DFT results

compound, case, method, remark, result
"β-Si3N4(0001) with 6.0 OH and 6.0 NH per nm², carrying the product of Mo(CO)6 → Mo(CO)5* + CO", "H2 adsorbed, 1.50 nm² cell, gas at 10 Pa", transition-state theory on rev-vdW-DF2//r2SCAN+rVV10, not checked against measurements; the slab has a lower form, "log10 of the equilibrium fractional coverage by the intact molecule, ignoring reactions (250 °C) -8.0"
"W (110), bare", "methoxo(methyl)bis(methylcyclopentadienyl)hafnium adsorbed on a full inhibitor layer of pyridine (bound by pyridine → C5H4N* + ½ H2; 4.7 per nm²), less one molecule per cell,, 1.48 nm² cell, gas at 10 Pa", transition-state theory on rev-vdW-DF2//r2SCAN+rVV10, not checked against measurements; the reference layer relaxed to a lower form; with estimated vibrations, "log10 of the equilibrium fractional coverage by the intact molecule, ignoring reactions (250 °C) -7.4"
"Ru (0001), bare", "(cyclopentadienyl)trimethoxohafnium adsorbed on a full inhibitor layer of acetylacetone (enol) (bound by Hacac → C5H7O2* + ½ H2; 2.5 per nm²), less one molecule per cell,, 1.57 nm² cell, gas at 10 Pa", transition-state theory on r2SCAN+rVV10, not checked against measurements; with estimated vibrations, "log10 of the equilibrium fractional coverage by the intact molecule, ignoring reactions (250 °C) -6.5"
amorphous SiO₂ film surface with an areal OH density of 4.1/nm², "H2 adsorbed on a full inhibitor layer of acetic acid (bound by AcOH + OH* → C2H3O2* + H2O; 3.4 per nm²), 1.45 nm² cell, gas at 10 Pa", transition-state theory on rev-vdW-DF2//r2SCAN+rVV10, r2SCAN+rVV10 missed its lab check on layers' densities and losses; one patch of a glass that a learned potential made; the slab has a lower form, "log10 of the equilibrium fractional coverage by the intact molecule, ignoring reactions (250 °C) -7.5"
"Cu (111), bare", "MoO2Cl2 adsorbed on a full inhibitor layer of ethanol (bound by EtOH → C2H5O* + ½ H2; 4.7 per nm²), less one molecule per cell,, 1.48 nm² cell, gas at 10 Pa", transition-state theory on optB88-vdW//r2SCAN+rVV10, "not checked against measurements; a better pose may have been missed; the inhibitors move aside, over an unknown barrier; with estimated vibrations", "log10 of the equilibrium fractional coverage by the intact molecule, ignoring reactions (400 °C) -3.3"
clean TiN(100), "bis(tert-butylimido)bis(dimethylamido)molybdenum adsorbed on a full inhibitor layer of butylphosphonic acid (bound by BuPO3H2 → PC4H10O3* + ½ H2; 5.6 per nm²), less one molecule per cell,, 1.78 nm² cell, gas at 10 Pa", transition-state theory on optB88-vdW//r2SCAN+rVV10, not checked against measurements; with estimated vibrations, "log10 of the equilibrium fractional coverage by the intact molecule, ignoring reactions (250 °C) -6.4"
amorphous HfO₂ film surface with an areal OH density of 6.7/nm², "tetrakis(ethylmethylamido)hafnium adsorbed on a full inhibitor layer of aniline (bound by aniline + OH* → C6H6N* + H2O; 4.2 per nm²), less one molecule per cell,, 1.19 nm² cell, gas at 10 Pa", transition-state theory on r2SCAN+rVV10, not checked against measurements; crowded by its periodic images; one patch of a glass that a learned potential made; with estimated vibrations, "log10 of the equilibrium fractional coverage by the intact molecule, ignoring reactions (250 °C) -8.1"